DFT results

r²SCAN + spin-orbit coupling gives free holes in BaMg2P2 (space group P-3m1, no. 164) a Seebeck coefficient S at T = 600 K and doping concentration 1e+18 cm⁻³ of 678 μV/K, a Seebeck coefficient S at T = 600 K and doping concentration 1e+19 cm⁻³ of 480 μV/K, a Seebeck coefficient S at T = 600 K and doping concentration 1e+20 cm⁻³ of 288 μV/K and a Seebeck coefficient S at T = 600 K and doping concentration 1e+21 cm⁻³ of 125 μV/K.

HSE06 + spin-orbit coupling predicts that holes in Cu2CdSiSe2S2 (space group C2) has a Seebeck coefficient S at T = 600 K and doping concentration 1e+18 cm⁻³ of 655 μV/K, a Seebeck coefficient S at T = 600 K and doping concentration 1e+19 cm⁻³ of 458 μV/K, a Seebeck coefficient S at T = 600 K and doping concentration 1e+20 cm⁻³ of 276 μV/K and a Seebeck coefficient S at T = 600 K and doping concentration 1e+21 cm⁻³ of 144 μV/K.

r²SCAN + spin-orbit coupling predicts that electrons in half-Heusler TiRhSb (space group F-43m) (remark: The undoped crystal's own electrons and holes change the coefficient by 10 μV/K or more up to 10¹⁹ per cm³ at 900 K, and the second set's often at heavier doping and lower temperature too. Those values hang on the gap, and on giving electrons and holes the same relaxation time) has a Seebeck coefficient S at T = 600 K and doping concentration 1e+18 cm⁻³ of -661 μV/K, a Seebeck coefficient S at T = 600 K and doping concentration 1e+19 cm⁻³ of -466 μV/K, a Seebeck coefficient S at T = 600 K and doping concentration 1e+20 cm⁻³ of -275 μV/K and a Seebeck coefficient S at T = 600 K and doping concentration 1e+21 cm⁻³ of -138 μV/K.

r²SCAN + spin-orbit coupling gives free holes in cubic spinel ZnGa2O4 a Seebeck coefficient S at T = 600 K and doping concentration 1e+18 cm⁻³ of 857 μV/K, a Seebeck coefficient S at T = 600 K and doping concentration 1e+19 cm⁻³ of 658 μV/K, a Seebeck coefficient S at T = 600 K and doping concentration 1e+20 cm⁻³ of 460 μV/K and a Seebeck coefficient S at T = 600 K and doping concentration 1e+21 cm⁻³ of 262 μV/K.

r²SCAN + spin-orbit coupling predicts that electron transport in MgC2S2O6F6 (space group R-3, no. 148) has a Seebeck coefficient S at T = 600 K and doping concentration 1e+18 cm⁻³ of -598 μV/K, a Seebeck coefficient S at T = 600 K and doping concentration 1e+19 cm⁻³ of -400 μV/K, a Seebeck coefficient S at T = 600 K and doping concentration 1e+20 cm⁻³ of -205 μV/K and a Seebeck coefficient S at T = 600 K and doping concentration 1e+21 cm⁻³ of -55 μV/K.

HSE06 + spin-orbit coupling predicts that electron transport in Ni2In-type CaF2 (space group P63/mmc, no. 194) has a Seebeck coefficient S at T = 600 K and doping concentration 1e+18 cm⁻³ of -522 μV/K, a Seebeck coefficient S at T = 600 K and doping concentration 1e+19 cm⁻³ of -326 μV/K and a Seebeck coefficient S at T = 600 K and doping concentration 1e+20 cm⁻³ of -146 μV/K.

HSE06 + spin-orbit coupling predicts that electron transport in Pb3SnTe4 (space group Pm-3m, no. 221) has a Seebeck coefficient S at T = 600 K and doping concentration 1e+18 cm⁻³ of -40 μV/K, a Seebeck coefficient S at T = 600 K and doping concentration 1e+19 cm⁻³ of -80 μV/K and a Seebeck coefficient S at T = 600 K and doping concentration 1e+20 cm⁻³ of -89 μV/K.

r²SCAN + spin-orbit coupling gives free holes in ordered In0.5Al0.5O (space group R-3m, no. 166) (remark: The undoped crystal's own electrons and holes change the coefficient by 10 μV/K or more up to 10¹⁸ per cm³ at 300 K, up to 10¹⁹ at 600 K and up to 10¹⁹ at 900 K, and the second set's often at heavier doping and lower temperature too. Those values hang on the gap, and on giving electrons and holes the same relaxation time. r2SCAN usually makes a gap too narrow. HSE06 gives these bands a gap of 0.38 eV) a Seebeck coefficient S at T = 600 K and doping concentration 1e+18 cm⁻³ of 172 μV/K, a Seebeck coefficient S at T = 600 K and doping concentration 1e+19 cm⁻³ of 206 μV/K and a Seebeck coefficient S at T = 600 K and doping concentration 1e+20 cm⁻³ of 68 μV/K.

HSE06 + spin-orbit coupling gives electrons in C14H18CdO12S2 (space group P-1) a Seebeck coefficient S at T = 600 K and doping concentration 1e+18 cm⁻³ of -694 μV/K, a Seebeck coefficient S at T = 600 K and doping concentration 1e+19 cm⁻³ of -496 μV/K, a Seebeck coefficient S at T = 600 K and doping concentration 1e+20 cm⁻³ of -297 μV/K and a Seebeck coefficient S at T = 600 K and doping concentration 1e+21 cm⁻³ of -99 μV/K.

HSE06 + spin-orbit coupling predicts that electron transport in ordered SnSe1.5S0.5 (space group P-1, no. 2) has a Seebeck coefficient S at T = 600 K and doping concentration 1e+18 cm⁻³ of -554 μV/K, a Seebeck coefficient S at T = 600 K and doping concentration 1e+19 cm⁻³ of -357 μV/K, a Seebeck coefficient S at T = 600 K and doping concentration 1e+20 cm⁻³ of -172 μV/K and a Seebeck coefficient S at T = 600 K and doping concentration 1e+21 cm⁻³ of -45 μV/K.

HSE06 gives electrons in HoScO3 (space group Pnma) a Seebeck coefficient S at T = 600 K and doping concentration 1e+18 cm⁻³ of -830 μV/K, a Seebeck coefficient S at T = 600 K and doping concentration 1e+19 cm⁻³ of -632 μV/K, a Seebeck coefficient S at T = 600 K and doping concentration 1e+20 cm⁻³ of -434 μV/K and a Seebeck coefficient S at T = 600 K and doping concentration 1e+21 cm⁻³ of -238 μV/K.

r²SCAN + spin-orbit coupling predicts that holes in Si2BAs (space group I-42d) (remark: The undoped crystal's own electrons and holes change the coefficient by 10 μV/K or more up to 10¹⁸ per cm³ at 300 K, up to 10¹⁹ at 600 K and up to 10²⁰ at 900 K, and the second set's often at heavier doping and lower temperature too. Those values hang on the gap, and on giving electrons and holes the same relaxation time. r2SCAN usually makes a gap too narrow. HSE06 gives these bands a gap of 0.58 eV) has a Seebeck coefficient S at T = 600 K and doping concentration 1e+18 cm⁻³ of 10 μV/K, a Seebeck coefficient S at T = 600 K and doping concentration 1e+19 cm⁻³ of 235 μV/K, a Seebeck coefficient S at T = 600 K and doping concentration 1e+20 cm⁻³ of 208 μV/K and a Seebeck coefficient S at T = 600 K and doping concentration 1e+21 cm⁻³ of 79 μV/K.

r²SCAN + spin-orbit coupling predicts that electron transport in scheelite-type PrAsO4 has a Seebeck coefficient S at T = 600 K and doping concentration 1e+18 cm⁻³ of -722 μV/K, a Seebeck coefficient S at T = 600 K and doping concentration 1e+19 cm⁻³ of -524 μV/K, a Seebeck coefficient S at T = 600 K and doping concentration 1e+20 cm⁻³ of -332 μV/K and a Seebeck coefficient S at T = 600 K and doping concentration 1e+21 cm⁻³ of -156 μV/K.

r²SCAN + spin-orbit coupling predicts that electron transport in ordered Cd0.5Zn0.5Se (space group P-4m2, no. 115) has a Seebeck coefficient S at T = 600 K and doping concentration 1e+18 cm⁻³ of -309 μV/K, a Seebeck coefficient S at T = 600 K and doping concentration 1e+19 cm⁻³ of -136 μV/K and a Seebeck coefficient S at T = 600 K and doping concentration 1e+20 cm⁻³ of -42 μV/K.

r²SCAN + spin-orbit coupling predicts that electron transport in HoBi2O4Cl (space group P4/mmm, no. 123) has a Seebeck coefficient S at T = 600 K and doping concentration 1e+18 cm⁻³ of -438 μV/K, a Seebeck coefficient S at T = 600 K and doping concentration 1e+19 cm⁻³ of -245 μV/K and a Seebeck coefficient S at T = 600 K and doping concentration 1e+20 cm⁻³ of -90 μV/K.

HSE06 + spin-orbit coupling predicts that free holes in BaSiF6 (space group R-3m, no. 166) has a Seebeck coefficient S at T = 600 K and doping concentration 1e+18 cm⁻³ of 745 μV/K, a Seebeck coefficient S at T = 600 K and doping concentration 1e+19 cm⁻³ of 546 μV/K, a Seebeck coefficient S at T = 600 K and doping concentration 1e+20 cm⁻³ of 349 μV/K and a Seebeck coefficient S at T = 600 K and doping concentration 1e+21 cm⁻³ of 162 μV/K.

r²SCAN + spin-orbit coupling gives holes in monazite-type BiPO4 (space group P21/c) a Seebeck coefficient S at T = 600 K and doping concentration 1e+18 cm⁻³ of 755 μV/K, a Seebeck coefficient S at T = 600 K and doping concentration 1e+19 cm⁻³ of 557 μV/K, a Seebeck coefficient S at T = 600 K and doping concentration 1e+20 cm⁻³ of 361 μV/K and a Seebeck coefficient S at T = 600 K and doping concentration 1e+21 cm⁻³ of 179 μV/K.

HSE06 + spin-orbit coupling predicts that electron transport in Sr2CaWO6 (space group Fm-3m, no. 225) has a Seebeck coefficient S at T = 600 K and doping concentration 1e+18 cm⁻³ of -738 μV/K, a Seebeck coefficient S at T = 600 K and doping concentration 1e+19 cm⁻³ of -540 μV/K, a Seebeck coefficient S at T = 600 K and doping concentration 1e+20 cm⁻³ of -342 μV/K and a Seebeck coefficient S at T = 600 K and doping concentration 1e+21 cm⁻³ of -153 μV/K.

HSE06 + spin-orbit coupling predicts that electrons in Ba3Al2P4 (space group C2/c) has a Seebeck coefficient S at T = 600 K and doping concentration 1e+18 cm⁻³ of -646 μV/K, a Seebeck coefficient S at T = 600 K and doping concentration 1e+19 cm⁻³ of -448 μV/K, a Seebeck coefficient S at T = 600 K and doping concentration 1e+20 cm⁻³ of -254 μV/K and a Seebeck coefficient S at T = 600 K and doping concentration 1e+21 cm⁻³ of -88 μV/K.

r²SCAN + spin-orbit coupling predicts that electron transport in SrCa8Sb6 (space group R-3, no. 148) has a Seebeck coefficient S at T = 600 K and doping concentration 1e+18 cm⁻³ of -665 μV/K, a Seebeck coefficient S at T = 600 K and doping concentration 1e+19 cm⁻³ of -467 μV/K, a Seebeck coefficient S at T = 600 K and doping concentration 1e+20 cm⁻³ of -273 μV/K and a Seebeck coefficient S at T = 600 K and doping concentration 1e+21 cm⁻³ of -97 μV/K.

r²SCAN + spin-orbit coupling predicts that electron transport in TiS3 (space group P21/m, no. 11) (remark: The undoped crystal's own electrons and holes change the coefficient by 10 μV/K or more up to 10¹⁹ per cm³ at 600 K and up to 10¹⁹ at 900 K, and the second set's often at heavier doping and lower temperature too. Those values, of which some even have their sign reversed, hang on the gap, and on giving electrons and holes the same relaxation time. r2SCAN usually makes a gap too narrow. HSE06 gives these bands a gap of 1.08 eV) has a Seebeck coefficient S at T = 600 K and doping concentration 1e+18 cm⁻³ of -199 μV/K, a Seebeck coefficient S at T = 600 K and doping concentration 1e+19 cm⁻³ of -398 μV/K, a Seebeck coefficient S at T = 600 K and doping concentration 1e+20 cm⁻³ of -221 μV/K and a Seebeck coefficient S at T = 600 K and doping concentration 1e+21 cm⁻³ of -80 μV/K.

r²SCAN + spin-orbit coupling predicts that electron transport in LiP5 (space group Pna21, no. 33) has a Seebeck coefficient S at T = 600 K and doping concentration 1e+18 cm⁻³ of -608 μV/K, a Seebeck coefficient S at T = 600 K and doping concentration 1e+19 cm⁻³ of -411 μV/K, a Seebeck coefficient S at T = 600 K and doping concentration 1e+20 cm⁻³ of -223 μV/K and a Seebeck coefficient S at T = 600 K and doping concentration 1e+21 cm⁻³ of -97 μV/K.

r²SCAN + spin-orbit coupling predicts that electron transport in ordered CuAlTe0.5S1.5 (space group C2, no. 5) has a Seebeck coefficient S at T = 600 K and doping concentration 1e+18 cm⁻³ of -427 μV/K, a Seebeck coefficient S at T = 600 K and doping concentration 1e+19 cm⁻³ of -236 μV/K and a Seebeck coefficient S at T = 600 K and doping concentration 1e+20 cm⁻³ of -99 μV/K.

HSE06 + spin-orbit coupling predicts that electron transport in WO3 (space group P212121, no. 19) has a Seebeck coefficient S at T = 600 K and doping concentration 1e+18 cm⁻³ of -646 μV/K, a Seebeck coefficient S at T = 600 K and doping concentration 1e+19 cm⁻³ of -448 μV/K, a Seebeck coefficient S at T = 600 K and doping concentration 1e+20 cm⁻³ of -253 μV/K and a Seebeck coefficient S at T = 600 K and doping concentration 1e+21 cm⁻³ of -85 μV/K.

r²SCAN + spin-orbit coupling gives electron transport in m-LaVO4 (remark: The electrons are so heavy that they may hop rather than move in bands, which the calculation assumes) a Seebeck coefficient S at T = 600 K and doping concentration 1e+18 cm⁻³ of -818 μV/K, a Seebeck coefficient S at T = 600 K and doping concentration 1e+19 cm⁻³ of -619 μV/K, a Seebeck coefficient S at T = 600 K and doping concentration 1e+20 cm⁻³ of -421 μV/K and a Seebeck coefficient S at T = 600 K and doping concentration 1e+21 cm⁻³ of -222 μV/K.

HSE06 + spin-orbit coupling predicts that electron transport in cubic SrSnO3 (space group Pm-3m, no. 221) has a Seebeck coefficient S at T = 600 K and doping concentration 1e+18 cm⁻³ of -395 μV/K, a Seebeck coefficient S at T = 600 K and doping concentration 1e+19 cm⁻³ of -206 μV/K and a Seebeck coefficient S at T = 600 K and doping concentration 1e+20 cm⁻³ of -65 μV/K.

HSE06 + spin-orbit coupling predicts that free holes in Ba2GaSnP (space group P21/m, no. 11) has a Seebeck coefficient S at T = 600 K and doping concentration 1e+18 cm⁻³ of 114 μV/K, a Seebeck coefficient S at T = 600 K and doping concentration 1e+19 cm⁻³ of 220 μV/K, a Seebeck coefficient S at T = 600 K and doping concentration 1e+20 cm⁻³ of 122 μV/K and a Seebeck coefficient S at T = 600 K and doping concentration 1e+21 cm⁻³ of 36 μV/K.

HSE06 + spin-orbit coupling gives free holes in Cs2PdF6 (space group Fm-3m, no. 225) (remark: The holes are so heavy that they may hop rather than move in bands, which the calculation assumes) a Seebeck coefficient S at T = 600 K and doping concentration 1e+18 cm⁻³ of 913 μV/K, a Seebeck coefficient S at T = 600 K and doping concentration 1e+19 cm⁻³ of 714 μV/K, a Seebeck coefficient S at T = 600 K and doping concentration 1e+20 cm⁻³ of 516 μV/K and a Seebeck coefficient S at T = 600 K and doping concentration 1e+21 cm⁻³ of 320 μV/K.

HSE06 + spin-orbit coupling predicts that holes in Ag2BeGeS4 (space group I-4) has a Seebeck coefficient S at T = 600 K and doping concentration 1e+18 cm⁻³ of 783 μV/K, a Seebeck coefficient S at T = 600 K and doping concentration 1e+19 cm⁻³ of 585 μV/K, a Seebeck coefficient S at T = 600 K and doping concentration 1e+20 cm⁻³ of 387 μV/K and a Seebeck coefficient S at T = 600 K and doping concentration 1e+21 cm⁻³ of 194 μV/K.

r²SCAN + spin-orbit coupling gives free holes in Ba5SrS6 (space group C2/m, no. 12) a Seebeck coefficient S at T = 600 K and doping concentration 1e+18 cm⁻³ of 741 μV/K, a Seebeck coefficient S at T = 600 K and doping concentration 1e+19 cm⁻³ of 543 μV/K, a Seebeck coefficient S at T = 600 K and doping concentration 1e+20 cm⁻³ of 349 μV/K and a Seebeck coefficient S at T = 600 K and doping concentration 1e+21 cm⁻³ of 172 μV/K.

HSE06 + spin-orbit coupling gives electrons in Tl2CdGeTe4 (space group I-42m) a Seebeck coefficient S at T = 600 K and doping concentration 1e+18 cm⁻³ of -558 μV/K, a Seebeck coefficient S at T = 600 K and doping concentration 1e+19 cm⁻³ of -385 μV/K, a Seebeck coefficient S at T = 600 K and doping concentration 1e+20 cm⁻³ of -201 μV/K and a Seebeck coefficient S at T = 600 K and doping concentration 1e+21 cm⁻³ of -62 μV/K.

r²SCAN + spin-orbit coupling predicts that electron transport in AgTaF6 (space group R-3, no. 148) (remark: The electrons are so heavy that they may hop rather than move in bands, which the calculation assumes) has a Seebeck coefficient S at T = 600 K and doping concentration 1e+18 cm⁻³ of -823 μV/K, a Seebeck coefficient S at T = 600 K and doping concentration 1e+19 cm⁻³ of -624 μV/K, a Seebeck coefficient S at T = 600 K and doping concentration 1e+20 cm⁻³ of -426 μV/K and a Seebeck coefficient S at T = 600 K and doping concentration 1e+21 cm⁻³ of -227 μV/K.